compound, space group, system, theory, remark, result
clean Ta(110), -, "ordered monolayer of the carboxylic acid C3H6O2 (R-COOH → RCOO* + ½ H2, R = ethyl)", rev-vdW-DF2, "not checked against measurements; a small difference, which magnifies errors; at one density or more, a carboxylate has bent over, and binds through its carbon too", "reaction energy ΔEr per molecule inserted into the monolayer (from 3.72 to 4.35 molecules/nm², negative if downhill) -2.4 eV; reaction energy ΔEr per molecule inserted into the monolayer (from 4.35 to 5.21 molecules/nm², negative if downhill) -2.7 eV"
rhombohedral bismuth telluride, "R-3m, no. 166", Naᵢ, r2SCAN+rVV10 with HSE06 band edges, a lower state may be missing; this method missed its lab check, maximum stable charge state 1 e; lowest stable net charge 0.00 e
zincite (zinc oxide), -, "(Cu_Zn–Li_Zn) defect complex, charge -1, spin 1/2, about Cs symmetry, nucleus: O with 3 Zn at 1.96 to 1.97 Å and 1 Cu at 2.01 Å, 2.01 Å from the atom with the most spin, mean of 2 alike", DD-PBE0 on HSE06 geometries, -, "isotropic ¹⁷O hyperfine constant A_iso -11.3 MHz; axial component of the ¹⁷O hyperfine tensor, (A∥ − A_iso)/2 -6.20 MHz; spin density integrated over the atom's Voronoi cell 0.031 electrons"
interstitial B at the coincidence interface of tetragonal MoSi2(110) with β-Si3N4(0001), -, "one solute atom per 0.53 nm², matched at 3:1 surface cells, rotated by 29.9°, Si3N4 strained by 3.1% and 2.8%", DFT (PBEsol), "the same calculation in r2SCAN missed its lab check; an idealized interface, with no sites tried inside the Si3N4; the fracture surfaces are metastable; holds only for this coverage, as the guest rebuilds the face; includes a transfer of charge that parted faces wouldn't have", "change in ideal work of separation per segregant atom, Rice-Wang thermodynamic model, segregant on the Si₃N₄ fracture surface (negative if embrittling) -0.21 eV"
wurtzite gallium nitride, -, "(Zn_Ga–Beᵢ) defect complex, charge +1, Cs symmetry, local vibrational mode: the highest of 7", r2SCAN meta-GGA, -, fraction of the mode's kinetic energy localized on the defect's Be atom 0.68; proportion of the vibrational mode's kinetic energy carried by an N neighbour 1.65 Å away from the Be of the defect (greater share of 2 such neighbours) 0.13; KE(N)/KE(mode) for N at 1.65 Å from defect Be (lower ratio of 2 such atoms) 0.12; vibration angle of the defect's Be atom with respect to the c-axis 90 deg
OH⁻-induced splitting of the B–O bond in the borosilicate glass model B(OH)₂-OSi(OH)₃ under aqueous conditions, -, "no further explicit waters, etchant at 1 mol/L, associative path", ωB97M-V/C-PCM//B3LYP-D4, "this method missed its lab check; with so few waters the separated reactants lie too high, so the etchant seems too reactive", "ΔG of the reactant complex vs. separated reactants (25 °C) -94.1 kJ/mol; G_rel of the B–O bond-forming, H-transfer transition state TS1 (25 °C, zero at separated reactants) -46.0 kJ/mol; ΔG of the adduct intermediate with respect to the separate reactants at 25 °C -96.1 kJ/mol; ΔG(isolated reactants → transition state 2) for cleavage of the B–O bond at 25 °C -35.1 kJ/mol; Gibbs energy ΔG of the post-reactive complex relative to the reactants at infinite separation (25 °C) -89.6 kJ/mol"
gaseous PCl2(hmds), -, name: (bis(trimethylsilyl)amino)dichlorophosphine, ωB97X-D3(BJ), -, centre-to-ligand P–Cl distance 2.082 Å; P–N separation 1.655 Å; Cl-P-Cl bond angle 98 deg; Cl-P-N bond angle (min.) 103 deg; largest chlorine–phosphorus–nitrogen bond angle 104 deg
gaseous TiH2Cl2, -, name: dichlorodihydridotitanium, G0W0@ωB97X-D3(BJ)//ωB97X-D3(BJ), not checked against measurements, "binding energy of occupied level 1, counted from the highest, with levels of like energy grouped 11.8 eV; binding energy of occupied level 2, counted from the highest, with levels of like energy grouped 12.1 eV; binding energy of occupied level 3, counted from the highest, with levels of like energy grouped 12.4 eV; binding energy of occupied level 4, counted from the highest, with levels of like energy grouped 12.7 eV; binding energy of occupied level 5, counted from the highest, with levels of like energy grouped 12.9 eV; binding energy of occupied level 6, counted from the highest, with levels of like energy grouped 13.4 eV"
gaseous BH2(NiPr2), -, name: (diisopropylamino)borane, PBE0-D3(BJ)//ωB97X-D3(BJ), not checked against measurements, IE_ad 8.44 eV
"CH₃N(CH₂)CH₂* → CH₂N(CH₂)CH₂* + H* step on the (001) face of Al/Cu-terminated η2-CuAl, indexed with b < c < a", -, -, harmonic transition-state theory on r2SCAN+rVV10//rev-vdW-DF2, the same calculation in rev-vdW-DF2 missed its lab check on barriers, "log10 of the forward rate coefficient in s⁻¹ at 200 °C -1.0; log10 of the forward rate coefficient in s⁻¹ at 300 °C 1.5; log10 of the forward rate coefficient in s⁻¹ at 400 °C 3.3; log10 of the reverse rate constant in s⁻¹ at 300 °C, per site at unit coverages 7.2"
gas-phase reaction RuClF₄ + HCl → RuCl₂F₃ + HF, -, -, ωB97M-V//ωB97X-D3(BJ), this method missed its lab check on activation energies; the saddle lies below the separated products, "ΔH_act at 298 K (quartet PES, separated reactants as zero) -31.3 kJ/mol"
pristine MgO(100) surface, -, "ligand transfer O* + SiF4 → O-SiF3* + F*, which hands F to a top Mg atom (originally bonded to 5 O), 1.41 nm² cell", r2SCAN+rVV10, the saddle covers only a later part of the step; the saddle may be that of another motion, difference in zero-point energy between the transition state and the adsorbed state (TS minus adsorbed) -0.02 eV; ZPE correction to ETS (referenced to separated reactants) 0.02 eV
"LiNbO₃ (space group R3c), 180° domain boundary on (11-20)", -, the Y wall, r2SCAN+rVV10, -, "avg. Li bond length, mid-domain 2.132 Å; avg. Nb bond length, mid-domain 2.004 Å; mean bond length of Li at the wall 2.143 Å; mean bond length of Nb at the wall 1.993 Å; mean Li bond length at the transition state for domain-wall motion 2.151 Å; mean Nb bond length at the transition state for domain-wall motion 1.992 Å"
SiO₂ on (001) silicon (model 3), -, "Si dangling bond (backed by three Si, a centre of the Pb family) near the interface, 0.9 Å into the Si from interface 1, total charge 0, reaction: Si-H + NH3 → Si-NH2 + H2", r2SCAN meta-GGA, one path at one site in one model; not checked against measurements, "energy of the reaction's starting structure, taking the isolated uncharged passivated site plus NH₃ in vacuum as zero -0.05 eV; transition-state energy ETS referenced to the isolated neutral passivated dangling bond and NH₃(g) 1.29 eV; final-state energy relative to the isolated neutral passivated site and gas-phase NH₃ 0.14 eV"
hydroxylated m-HfO₂(-111) with 2.3 terminal and 2.3 bridging OH groups per nm², -, "reaction O-H* + Cu(dmap)2 → O-Cu(dmap)* + Hdmap (first ligand exchange; dmap = 1-dimethylamino-2-propoxo), 1.31 nm² cell", ωB97M-V//r2SCAN+rVV10, r2SCAN+rVV10 missed its lab check on barriers, forward reaction barrier from the adsorbed state 0.26 eV; TS energy vs. separated reactants -2.16 eV; reverse activation barrier measured from the adsorbed final state 0.69 eV
HZO, "Pc, no. 7", "(Y_Zr–Hᵢ) defect complex, net spin 1 μB at charge +1 and 0 μB at charge 0, in a metastable form at charge 0", HISS, the same atoms are lower as another defect; the host itself traps this carrier about as well; this method missed its lab check, (0/+) charge transition level above the VBM 0.98 eV; (0/+) charge transition level below the CBM 5.51 eV
the reaction CH3OH* → CH3O* + H* on Ir(211) precovered with 1.6 (MeCp) per nm², -, 1.82 nm² cell, optB88-vdW//rev-vdW-DF2, the same calculation in rev-vdW-DF2 missed its lab check on clean surfaces' barriers; any barrier to entering the layer is left out, transition-state energy referenced to the vapor-phase reactant -0.37 eV
reaction Al(C2H5)(Cp)* → Al(Cp)* + C2H5* on Al/Ir-terminated IrAl(110), -, -, harmonic transition-state theory on optB88-vdW//rev-vdW-DF2, "the same calculation in rev-vdW-DF2 missed its lab check on barriers; the barrier may be far too high, as the top wasn't joined to the reactant; no saddle, as the path falls straight to the products", "log10 of the reverse rate constant in s⁻¹ at 300 °C, per site at unit coverages 4.6"
cubic cobalt aluminide, "Pm-3m, no. 221", "in shear on (123) along [-1-11], other stresses relaxed", r2SCAN meta-GGA, -, ΔV/V0 at shear strain γ = 21% 1.8 %; ΔV/V0 at shear strain γ = 24.5% 2.2 %; ΔV/V0 at shear strain γ = 28% 2.6 %; ΔV/V0 at shear strain γ = 31.5% 3.0 %; ΔV/V0 at shear strain γ = 35% 3.3 %
Ge4SeS3, P-1, "Ru on Ge's site, an ordered alloy, on the 2i site with 3 S neighbours at a mean 2.44 Å", r2SCAN+rVV10, the spin is unsure, "unpaired-electron count n_unp at a net charge of 0 0.0; unpaired-electron count n_unp at a net charge of -1 1; on-site magnetic moment of Ru in the -1 charge state, integrated over the PAW sphere 0.42 μB"
the reaction CoCl2* → CoCl* + Cl* on Si-terminated CoSi2(111) precovered with 5.4 CH3 per nm², -, 1.12 nm² cell, harmonic transition-state theory on rev-vdW-DF2, this method missed its lab check on clean surfaces' barriers; the surface itself rearranges; the layer rearranges into a lower form than its reference; the saddle has no imaginary mode on a rigid slab, "log10 of the forward rate coefficient in s⁻¹ at 200 °C 6.5; log10 of the forward rate coefficient in s⁻¹ at 300 °C 7.6; log10 of the forward rate coefficient in s⁻¹ at 400 °C 8.3; log10 of the reverse rate constant in s⁻¹ at 300 °C, per site at unit coverages 4.3"
amorphous GaZnO_x (Ga/Zn = 1/5), -, "O atom (bonded to 1 Ga and 2 Zn; 2.88 Å from the defect) at an O vacancy holding two H (charge 0; as two H on metals; the missing O was bonded to 4 Zn; nearest metals Zn at 1.6 Å, Zn at 2.1 Å, Zn at 2.1 Å, Zn at 2.7 Å and Zn at 3.5 Å)", HSE06 on r2SCAN geometries, such values missed their lab check; a learned potential made the glass; includes a lasting rearrangement of the glass, C_Q(¹⁷O) 5.09 MHz
Zn diffusion along the coincidence interface of Cu(111) with bcc Ta(110), -, "matched at 14:10 surface cells, rotated by 10.2°, Ta strained by 3.1% and -2.7%", DFT (PBEsol), the same calculation in r2SCAN missed its lab check; an idealized interface, energy change on segregation from the lowest-energy site in bulk Cu (negative if energetically favourable) -0.06 eV
orthorhombic MgZnO₂, "Pmc2₁, no. 26", "Mo_Mg, an ordered alloy", r2SCAN with HSE06 band edges, less sure for a partly filled d or f shell; an unsure finite-size correction; the host's gap may be too narrow, (3+/4+) charge transition level above the VBM 0.73 eV; (3+/4+) charge transition level below the CBM 3.13 eV; (2+/3+) charge transition level above the VBM 1.32 eV; (2+/3+) charge transition level below the CBM 2.55 eV
RhAl, Pm-3m, "Zr migration by the vacancy mechanism, on Al's site, paired with a vacancy of Al", r2SCAN meta-GGA, -, Bader charge of Zr in the lowest-energy configuration 1.69 e; Zr magnetic moment in the lowest-energy configuration 0 μB; defect relaxation volume in the ground state 3.4 Å3; nearest zirconium-rhodium separation in the lowest-energy state 2.63 Å; nearest zirconium-aluminum separation in the lowest-energy state 3.00 Å
non-crystalline Ga₂O₃, -, "Ga atom (bonded to 5 O; to 4 O without the defect; 3.76 Å from the defect) at an O vacancy (charge 0; the missing O was bonded to 3 Ga; nearest metals Ga at 1.4 Å, Ga at 1.7 Å, Ga at 2.3 Å, Ga at 3.0 Å and Ga at 3.6 Å)", r2SCAN meta-GGA, such values missed their lab check; a learned potential made the glass, C_Q(⁷¹Ga) -17.8 MHz; asymmetry ηQ of the quadrupole coupling tensor 0.39
clean c-TaN(100) with a distorted structure, -, "N atom (bonded to C and W, and to Ta of the surface) of intact adsorbed W(NtBu)2(NMe2)2, coverage 0.65 per nm²", RPBE ΔSCF on r2SCAN+rVV10 geometries, "its lab check passed, but had no case like this; the thin slab distorts; the surface is metastable, as it has a lower form; the slab is probably too thin, so it may be 0.4 eV off; at best metastable, as a reacted form is lower; a bond of the surface opens", "N 1s BE (vs. EF, one-point calibration to experiment) 397.65 eV; ΔBE(N 1s) vs. the substrate peak -0.80 eV"
"the aqueous conversion of [Cu(H2PO4)2(H2O)]⁻ (trigonal planar, singlet, ligand bound by 2 phosphoryl O, protonated at phosphoryl O ×4) to [Cu(H2PO4)2]⁻ (linear, singlet, ligand bound by 2 phosphoryl O, protonated at phosphoryl O ×4)", -, "balanced by liquid water; ligand, in any protonation state: phosphate", LC-ωPBE-D3(BJ)/SMD//B3LYP-D4 with no outer waters, not checked against measurements, standard Gibbs energy difference (products − reactants) at 25 °C 2.8 kJ/mol
"titanium-doped Ga₂O₃ in the α (R-3c) phase (Ti on 6.25% of Ga sites, 2.6×10²¹ Ti atoms per cm³)", -, "periodic array of neutral dopants, at the undoped r2SCAN lattice, site symmetry 1, no spin-orbit coupling", TASK on r2SCAN geometries, "not checked against measurements; another form is close in energy, and other methods may prefer it; one dopant per cell can't show mixed charge states", number of free carriers per dopant atom in the host bands 0.00
otherwise bare amorphous Al₂O₃ slab carrying 7.2 adsorbed HCl per nm², -, "reaction HCl(g) → HCl(surface, split or whole), 1.11 nm² cell", RPBE//r2SCAN+rVV10, "not checked against measurements; a rebuilt layer, which a real surface needn't reach; one patch of a glass that a learned potential made", "cumulative average reaction energy up to this coverage, starting from zero -0.94 eV; ΔEr averaged over the coverage interval starting at 5.4 nm⁻² and ending at this coverage -0.99 eV"
the reaction Ni(iPr-amd)2* → Ni(CH3CH(CH3)NC(CH3)NC(CH3)CH3)(iPr-amd)* + H* on Al/Ni-terminated NiAl(110) precovered with 8.5 H per nm², -, "1.64 nm² cell, iPr-amd: N,N'-diisopropylacetamidinate", harmonic transition-state theory on RPBE//rev-vdW-DF2, "the barrier may be far too high, as the path may not begin at the reactant's lowest pose; the surface itself rearranges; may be too fast, as any rise to the separated fragments isn't counted; the reactant is unbound in this method, so this means little", log10 of the forward rate coefficient in s⁻¹ at 200 °C 10.0; log10 of the forward rate coefficient in s⁻¹ at 300 °C 10.7; log10 of the forward rate coefficient in s⁻¹ at 400 °C 11.1
pristine TiN(100), -, "surface Ti atom (bonded to 5 N, and to S of the adsorbate; level with the adsorbate-free surface's top heavy atom) beside intact adsorbed COS, coverage 0.86 per nm²", PBEsol ΔSCF on r2SCAN+rVV10 geometries, "its lab check passed, but had no case like this; its calibration, in a metal, may not carry over", "Ti 2p3/2 BE (vs. EF, one-point calibration to experiment) 454.82 eV"